TiB3N4 (Pm) by RPA@r²SCAN → ΔHf -1.0 eV atom⁻¹
tetragonal Li3O4Ta (I-42m) by GGA-PBEsol → ΔHf -2.5 eV atom⁻¹
orthorhombic ordered AlTa0.5Nb0.5S4 (Immm) by SevenNet-l3i5 (machine-learned potential) → ΔHf -0.8 eV atom⁻¹
monoclinic AgBaBiSe3 (P2_1/m) by PBEsol+D3 (remark: doubtful: it includes the strain energy of another functional's geometry) → ΔHf -0.9 eV atom⁻¹